A complex of a Ta-on-Hf substitution and a C-on-O substitution (Ta$_{Hf}$–C$_{O}$) in HfZrO$_{4}$ (space group Pc) (polar orthorhombic phase, Hf and Zr in alternate (001) planes, charge -1, on the O site with 2 Hf at 2.12 to 2.24 Å and 2 Zr at 2.15 to 2.26 Å, atom: C with 1 Ta at 1.94 Å, 2 Zr at 2.15 to 2.22 Å and 1 Hf at 2.22 Å, part of the defect) was studied in HSE06 ΔSCF on r²SCAN geometries (remark: such values missed their lab check), where its C 1s XPS chemical shift vs. C on the O site (q = -2) equals 0.71 eV.
Within r²SCAN ΔSCF on r²SCAN+rVV10 geometries, a C atom (bonded to H and 2 C, and to 2 W of the surface; one of 3 alike) of intact adsorbed (benzene)(1,3-cyclohexadiene)ruthenium on bare W(110) surface (adsorption density 0.88 nm⁻²) (remark: not checked against measurements; partly dissociated, with a bond stretched by over 18%) is found to have a core-level C 1s binding-energy shift (relative to C bonded to H, 2 C and Ru in gaseous Ru(C6H6)(chd), a weighted mean over 8 such atoms, after adding the adsorbate-free surface's work function) of -0.49 eV, an initial-state part of the C 1s shift (relative to C bonded to H, 2 C and Ru in gaseous Ru(C6H6)(chd), a weighted mean over 8 such atoms, after adding the adsorbate-free surface's work function) of 1.98 eV and a final-state (screening) part of the C 1s shift (relative to C bonded to H, 2 C and Ru in gaseous Ru(C6H6)(chd), a weighted mean over 8 such atoms, after adding the adsorbate-free surface's work function) of -2.47 eV.
Within PBEsol ΔSCF on r²SCAN+rVV10 geometries, a C atom (in a molecule with no bond to the surface; bonded to 3 H and C) of intact adsorbed EtCOOH on Si(100)-(2×1), with one OH and one H on each dimer, and every OH on the same side of the row (coverage 0.85 per nm²) (remark: not checked against measurements; the surface is metastable, as it has a lower form; at best metastable, as a reacted form is lower) is found to have a C 1s chemical shift relative to C bonded to 3 H and C in gas-phase EtCOOH of -1.07 eV.
A C atom (bonded to 1 H at 1.08 Å and 2 C at 1.27 to 1.52 Å; 1.1 Å from the defect's centre; 0.3 Å into the 4H-SiC from the interface at the Si face (0001) of 4H-SiC) at a regular C-C bond with added O (charge +2; 0.9 Å into the 4H-SiC from the interface at the Si face (0001) of 4H-SiC) in a stack of SiO$_{2}$ on the {0001} faces of 4H-SiC (structural model 4) was studied in HSE06 ΔSCF (remark: atoms' shifts narrowly missed their lab check; one small model of the interface; atoms move off their sites; the passivant doesn't stay bonded at the defect; a bond of the stack has broken; the named bond stays whole, and another breaks), where its C 1s XPS chemical shift from the mean binding energy in the defect-free 4H-SiC interior equals 2.95 eV.
A C atom (bonded to H and 2 C; one of 3 alike) of intact adsorbed pyridine on surface of dried amorphous SiO$_{2}$, with exposed Si atoms under strain and 1.4 free OH per square nanometre (adsorption density 0.69 nm⁻²) was studied in HSE06 ΔSCF on r²SCAN+rVV10 geometries (remark: not checked against measurements; one small patch, and a learned potential made the glass; the surface is metastable, as it has a lower form; less sure, as electrons probably drifted into a level that the hole pulls down), where its ΔE$_{B}$(C 1s) vs. C bonded to H and 2 C in pyridine gas, averaged over 3 such atoms equals 1.23 eV.
A C atom (bonded to 2 H, N and C; one of 4 alike) of intact adsorbed Zr(NEtMe)4 on distorted form of the adsorbate-free c-TaN(100) surface (adsorption density 0.65 nm⁻²) was studied in r²SCAN ΔSCF on r²SCAN+rVV10 geometries (remark: not checked against measurements; the thin slab distorts; the surface is metastable, as it has a lower form; the slab is probably too thin, so it may be 0.4 eV off; the hole is probably overscreened in this small cell), where its core-level C 1s binding-energy shift (relative to C bonded to 2 H, N and C in gaseous Zr(NEtMe)4, after adding the adsorbate-free surface's work function) equals -0.96 eV and its final-state (screening) part of the C 1s shift (relative to C bonded to 2 H, N and C in gaseous Zr(NEtMe)4, after adding the adsorbate-free surface's work function) equals -2.04 eV.
A C atom (bonded to 3 H and N; one of 8 alike) of intact adsorbed Sn(NMe2)4 on ($\bar{1}$11)-oriented monoclinic HfO$_{2}$ after surface hydroxylation (2.3 × 10¹⁴ terminal and 2.3 × 10¹⁴ bridging OH groups/cm²) (adsorption density 0.76 nm⁻²) was studied in PBEsol ΔSCF on r²SCAN+rVV10 geometries (remark: not checked against measurements; at best metastable, as a reacted form is lower), where its C 1s core-level shift (CLS) referenced to C with 3 H and one N as bonded neighbors in the isolated Sn(NMe2)4 molecule equals -0.57 eV.
A C atom (bonded to H and 2 C; C-C 1.39 Å) of intact adsorbed pyridine on clean amorphous Al$_{2}$O$_{3}$ (adsorption density 0.90 nm⁻²) was studied in PBEsol ΔSCF on r²SCAN+rVV10 geometries (remark: not checked against measurements; one small patch, and a learned potential made the glass; a bond of the surface opens; less sure, as electrons probably drifted into a level that the hole pulls down), where its core-level C 1s binding-energy shift (relative to C bonded to H and 2 C in gaseous pyridine, 1.39 and 1.39 Å from its heavy neighbours) equals 1.25 eV.
Within r²SCAN ΔSCF on r²SCAN+rVV10 geometries, a C atom (in C2H5; bonded to 2 H and C, and to 2 Cu of the surface) of the adsorbed product of the step ZnEt2 → ZnEt* + Et* on bare Cu(100) surface (adsorption density 0.99 nm⁻²) (remark: not checked against measurements; the product may have lower forms) is found to have a C 1s CLS (reference: C bonded to 3 H and C in gas-phase Et2Zn, work function φ of the adsorbate-free surface added) of -2.38 eV, an initial-state part of the C 1s shift (relative to C bonded to 3 H and C in gaseous ZnEt2, after adding the adsorbate-free surface's work function) of 1.21 eV and a final-state (screening) part of the C 1s shift (relative to C bonded to 3 H and C in gaseous ZnEt2, after adding the adsorbate-free surface's work function) of -3.59 eV.
Within RPBE ΔSCF on r²SCAN+rVV10 geometries, a C atom (in C14H17Ru; bonded to 2 C, and to 3 Ta of the surface) of reacted Ru(EtCp)2 (split into C14H17Ru (on Ta) and H (on Ta)) on bare Ta(110) surface (adsorption density 0.81 nm⁻²) (remark: not checked against measurements; other products may be lower) is found to have a core-level C 1s binding-energy shift (relative to C bonded to H, 2 C and Ru in gaseous Ru(EtCp)2, the higher in binding energy of 2 such, after adding the adsorbate-free surface's work function) of -1.16 eV.
A C atom (in C2H3O2; bonded to 2 O and C) of the adsorbed product of the step OH* + AcOH → OAc* + H2O on hydroxylated anatase TiO2(001), with 4.7 terminal OH per nm² (coverage 0.78 per nm²) was studied in HSE06 ΔSCF on r²SCAN+rVV10 geometries (remark: not checked against measurements; the real surface's full reconstruction is left out; the product may have lower forms; less sure, as electrons probably drifted into a level that the hole pulls down), where its chemical shift ΔE$_{b}$ of the carbon 1s binding energy relative to carbon bonded to 2 oxygen atoms and to carbon in AcOH vapour equals -0.87 eV.
A C atom (bonded to N and 3 C; one of 2 alike) of intact adsorbed SiH2(NHtBu)2 on Ru(0001), with a full layer of H in fcc hollows (coverage 0.63 per nm²) was studied in PBEsol ΔSCF on r²SCAN+rVV10 geometries (remark: not checked against measurements; at best metastable, as a reacted form is lower; a charge-transfer final state, so the main line may lie higher), where its core-level C 1s binding-energy shift (relative to C bonded to N and 3 C in gaseous SiH2(NHtBu)2, after adding the adsorbate-free surface's work function) equals -0.40 eV.
Within RPBE ΔSCF on r²SCAN+rVV10 geometries, a C atom (bonded to 3 H and C; one of 2 alike) of intact adsorbed SiH3(NEt2) on bare NiSi(010), in the setting Pnma, whose b is the shortest axis (coverage 0.89 per nm²) (remark: not checked against measurements; the thin slab distorts; the surface is metastable, as it has a lower form) is found to have a core-level C 1s binding-energy shift (relative to C bonded to 3 H and C in gaseous SiH3(NEt2), after adding the adsorbate-free surface's work function) of -0.78 eV.
Within PBEsol ΔSCF on r²SCAN+rVV10 geometries, a C atom (in a molecule with no bond to the surface; bonded to 3 H and Si; C-Si 1.86 Å; one of 3 alike) of intact adsorbed SiMe4 on clean amorphous InGaZnO$_{4}$ (adsorption density 0.86 nm⁻²) (remark: not checked against measurements; one small patch, and a learned potential made the glass) is found to have a core-level C 1s binding-energy shift (relative to C bonded to 3 H and Si in gaseous SiMe4) of 0.32 eV.
Within HSE06 ΔSCF on r²SCAN+rVV10 geometries, a C atom (bonded to 3 H and C; one of 4 alike) of intact adsorbed Hf(NEtMe)4 on bare β-Si3N4(0001) (coverage 0.67 per nm²) (remark: not checked against measurements; the surface is metastable, as it has a lower form; partly dissociated, with a bond stretched by over 18%) is found to have a C 1s binding energy shift relative to C bonded to 3 H and one C in gas-phase Hf(NEtMe)4 of 0.33 eV.
Within PBEsol ΔSCF on r²SCAN+rVV10 geometries, a C atom (in C6H18N3Ti; bonded to 3 H and N; one of 6 alike) of the adsorbed product of the step O-H* + Ti(NMe2)4 → O-Ti(NMe2)3* + HNMe2 on hydroxylated bixbyite Y2O3(111), with 3.1 bridging OH per nm² (coverage 0.52 per nm²) (remark: not checked against measurements; the product may have lower forms) is found to have a C 1s core-level shift referenced to C with 3 H neighbours and one N neighbour in Ti(NMe2)4 vapour, averaged over 8 such atoms of -1.06 eV.
Within PBEsol ΔSCF on r²SCAN+rVV10 geometries, a C atom (bonded to 2 H, N and C; one of 4 alike) of intact adsorbed Hf(NEtMe)4 on hydroxylated ($\bar{1}$11) surface of monoclinic ZrO$_{2}$ with 4.5 bridging OH groups per nm² (adsorption density 0.75 nm⁻²) (remark: not checked against measurements; at best metastable, as a reacted form is lower; a bond of the surface opens) is found to have a C 1s BE shift from C with 2 H, N and C as bonded neighbors in TEMAH vapor of -1.15 eV.
A complex of a Be substitutional and a B substitutional (Be$_{C}$–B$_{C}$) in diamond (C) (charge -1, atom: C with 3 C at 1.50 to 1.54 Å and 1 Be at 1.60 Å, 1.6 Å from the defect) was studied in HSE06 ΔSCF on r²SCAN geometries (remark: such values missed their lab check; one k-point can split like atoms by about 0.3 eV), where its C 1s core-level binding energy shift from the defect-free crystal equals -2.99 eV.
Within PBEsol ΔSCF on r²SCAN+rVV10 geometries, a C atom (in C2H6Ga; bonded to 3 H and Ga; C-Ga 1.94 Å) of reacted GaMe3 (split into C2H6Ga (on O) and CH3 (on Ga)) on bare β-Ga$_{2}$O$_{3}$ (010) surface (adsorption density 0.73 nm⁻²) (remark: not checked against measurements; the surface is metastable, as it has a lower form; other products may be lower) is found to have a C 1s core-electron binding energy shift (ΔCEBE) from C attached to 3 H and one Ga in gaseous Me3Ga of -0.28 eV.
A C atom (bonded to 2 H, N and C) of intact adsorbed BuNH2 on bare Co(0001) surface (adsorption density 1.19 nm⁻²) was studied in RPBE ΔSCF on r²SCAN+rVV10 geometries (remark: not checked against measurements; the hole is probably overscreened in this small cell), where its core-level C 1s binding-energy shift (relative to C bonded to 2 H, N and C in gaseous BuNH2, after adding the adsorbate-free surface's work function) equals -0.45 eV.
Within CCSD(T) with a fixed core hole on r²SCAN+rVV10 geometries, a C atom (bonded to 2 H, N and C; one of 2 alike) of gaseous pyrrolidine (isolated, in vacuum) is found to have a C 1s binding energy shift relative to C bonded to 4 H in gas-phase CH$_{4}$ of 0.32 eV.
A C atom (bonded to H, 2 C and Hf; one of 5 alike) of intact adsorbed HfCp(NMe2)3 on unpassivated germanium (100) in the p(2×2) tilted-dimer structure (adsorption density 0.78 nm⁻²) was studied in r²SCAN ΔSCF on r²SCAN+rVV10 geometries (remark: not checked against measurements; partly dissociated, with a bond stretched by over 18%; less sure, as electrons probably drifted into a level that the hole pulls down), where its ΔE$_{B}$(C 1s) vs. C bonded to H, 2 C and Hf in HfCp(NMe2)3(g) equals 0.21 eV and its C 1s final-state (relaxation) shift relative to C bonded to H, 2 C and Hf in gas-phase CpHf(NMe2)3 equals -1.49 eV.
Within r²SCAN ΔSCF on r²SCAN+rVV10 geometries, a C atom (bonded to 3 H and N; C-N 1.48 Å; one of 2 alike) of intact adsorbed AlH3(NMe3) on 0.25 ML O(fcc)/Ir(111)-(2×2) (adsorption density 0.98 nm⁻²) (remark: not checked against measurements; at best metastable, as a reacted form is lower) is found to have a core-level C 1s binding-energy shift (relative to C bonded to 3 H and N in gaseous AlH3(NMe3), after adding the adsorbate-free surface's work function) of -1.56 eV, an initial-state part of the C 1s shift (relative to C bonded to 3 H and N in gaseous AlH3(NMe3), after adding the adsorbate-free surface's work function) of -0.02 eV and a final-state (screening) part of the C 1s shift (relative to C bonded to 3 H and N in gaseous AlH3(NMe3), after adding the adsorbate-free surface's work function) of -1.54 eV.
Within PBEsol ΔSCF on r²SCAN+rVV10 geometries, a C atom (bonded to O and Mo; one of 5 alike) of intact adsorbed Mo(CO)6 on hydroxylated wurtzite ZnO(0001), with 5.6 bridging OH per nm² (coverage 0.92 per nm²) (remark: not checked against measurements; the slab has an unscreened polarization field; a bond of the surface opens) is found to have a C 1s CLS relative to the C bonded to O and Mo in gas-phase molybdenum hexacarbonyl of -3.66 eV.
Within PBEsol ΔSCF on r²SCAN+rVV10 geometries, a C atom (in C6H7N; bonded to H and 2 C; one of 5 alike) of reacted aniline (bonded to the surface, from which H2S came loose) on zinc-blende ZnS(110), with one H2S for each top Zn, a third of them split into SH and H (coverage 0.82 per nm²) (remark: not checked against measurements; the surface is metastable, as it has a lower form; other products may be lower) is found to have a C 1s XPS binding-energy shift w.r.t. C bonded to H and 2 C in gas-phase benzenamine, averaged over 5 such atoms of -0.57 eV.
A C atom (in C3NiO3; bonded to O and Ni) of the adsorbed product of the step Ni(CO)4 → Ni(CO)3* + CO* on bare Pt(111) surface (adsorption density 0.94 nm⁻²) was studied in r²SCAN ΔSCF on r²SCAN+rVV10 geometries (remark: not checked against measurements; the program warned about the relaxation's electronic state; the product may have lower forms), where its C 1s CLS with the bare substrate's work function added, vs. gaseous Ni(CO)$_{4}$ (C site bonded to O and Ni) equals -2.16 eV, its initial-state part of the C 1s shift (relative to C bonded to O and Ni in gaseous Ni(CO)4, after adding the adsorbate-free surface's work function) equals 0.53 eV and its final-state (screening) part of the C 1s shift (relative to C bonded to O and Ni in gaseous Ni(CO)4, after adding the adsorbate-free surface's work function) equals -2.69 eV.
Within PBEsol ΔSCF on r²SCAN+rVV10 geometries, a C atom (in C3H9Si; bonded to 3 H and Si; one of 2 alike) of the adsorbed product of the step SiMe3(NMe2) → SiMe3* + NMe2* on bare Re(0001) (coverage 0.95 per nm²) (remark: not checked against measurements; the product may have lower forms) is found to have a core-level C 1s binding-energy shift (relative to C bonded to 3 H and Si in gaseous SiMe3(NMe2), after adding the adsorbate-free surface's work function) of -0.90 eV.
A C atom (in C11H24N3Zr; bonded to H, 2 C and Zr; one of 5 alike) of reacted ZrCp(NMe2)3 (turned into C11H24N3Zr (with H from the slab, on O)) on Si$_{0.5}$Ge$_{0.5}$(100) with every Si–Ge dimer saturated by OH (on Si) and H (on Ge), adjacent dimers in a row oppositely oriented (adsorption density 0.82 nm⁻²) was studied in PBEsol ΔSCF on r²SCAN+rVV10 geometries (remark: not checked against measurements; one random arrangement of the alloy; other products may be lower), where its C 1s BE shift referenced to C bonded to H, 2 C and Zr in gas-phase ZrCp(NMe2)3 equals -0.57 eV.
Within PBEsol ΔSCF on r²SCAN geometries, a Be-on-C substitution (Be$_{C}$) in 4H-SiC (4H polytype, charge +4, on the C site with 4 Si at 1.89 Å, atom: C with 1 Be at 1.83 Å and 4 Si at 1.86 to 2.00 Å, 1.8 Å from the defect) (remark: such values missed their lab check) is found to have a C 1s XPS chemical shift vs. the equivalent site in the defect-free crystal of 2.35 eV and a C 1s XPS chemical shift vs. the mean of all carbon sites in the defect-free crystal of 2.33 eV.
A C atom (in C5HF6O2; bonded to O and 2 C; one of 2 alike) of reacted hexafluoroacetylacetone (enol) (split into C5HF6O2 (on Mo) and H (on O)) on Mo(110), with half a layer of O in threefold hollows (2×1) (coverage 0.89 per nm²) was studied in r²SCAN ΔSCF on r²SCAN+rVV10 geometries (remark: not checked against measurements; other products may be lower), where its core-level C 1s binding-energy shift (relative to C bonded to O and 2 C in gaseous Hhfac, a mean over 2 such atoms, after adding the adsorbate-free surface's work function) equals -4.58 eV, its initial-state part of the C 1s shift (relative to C bonded to O and 2 C in gaseous Hhfac, a mean over 2 such atoms, after adding the adsorbate-free surface's work function) equals -0.82 eV and its final-state (screening) part of the C 1s shift (relative to C bonded to O and 2 C in gaseous Hhfac, a mean over 2 such atoms, after adding the adsorbate-free surface's work function) equals -3.76 eV.
A C atom (in CH3; bonded to 3 H, and to Ga of the surface) of the adsorbed product of the step AlMe3 → AlMe2* + Me* on clean GaAs(110) (adsorption density 0.74 nm⁻²) was studied in HSE06 ΔSCF on r²SCAN+rVV10 geometries (remark: not checked against measurements; the product may have lower forms), where its C 1s core-level shift with respect to C bound to 3 H and Al in gaseous TMA equals -1.55 eV.
Within RPBE ΔSCF on r²SCAN+rVV10 geometries, a C atom (bonded to H and 2 C; one of 5 alike) of intact adsorbed PhSH on clean TiN(100) (adsorption density 0.86 nm⁻²) (remark: not checked against measurements) is found to have a core-level C 1s binding-energy shift (relative to C bonded to H and 2 C in gaseous PhSH, a mean over 5 such atoms, after adding the adsorbate-free surface's work function) of -2.59 eV.